r2SCAN+rVV10 gives Rb2LiSb (No. 63) a net moment of 0.0 μB per atom. LDA predicts that orthorhombic CoScSi (No. 62) has a net moment of 0.0 μB per atom. r2SCAN+rVV10 gives hexagonal HgRbAs (No. 194) a net moment of 0.0 μB per atom. r2SCAN+rVV10 gives monoclinic SrSi$_{7}$N$_{10}$ (No. 7) a net moment of 0.0 μB per atom. r2SCAN gives rhombohedral Al$_{4}$C$_{2}$SeS (No. 160) a net moment of 0.0 μB per atom. PBEsol predicts that RhCu8 (I4/mmm) has a net moment of 0.0 μB per atom. r2SCAN predicts that tetragonal Pt$_{2}$BaS$_{3}$ (No. 92) has a net moment of 0.0 μB per atom. HSE06 predicts that tetragonal BiIn$_{2}$P (No. 122) has a net moment of 0.0 μB per atom. r2SCAN predicts that Ni4Pd (I4/mmm) has a net moment of 0.7 μB per atom. r2SCAN predicts that NaNb6Se8 (I-42m) has a net moment of 0.0 μB per atom. r2SCAN predicts that zincblende boron phosphide has a net moment of 0.0 μB per atom. r2SCAN predicts that HoPt$_5$Si (P4/mmm) (remark: 4f moments left out) has a net moment of 0.0 μB per atom.